IrMnO6Ti (space group No. 7) was studied in r2SCAN+U, where its formation energy from the elements equals -2.05 eV atom⁻¹. Within DFT (r2SCAN), Al4NaNi3O12 (space group No. 12) is found to have a formation energy from the elements of -2.15 eV atom⁻¹.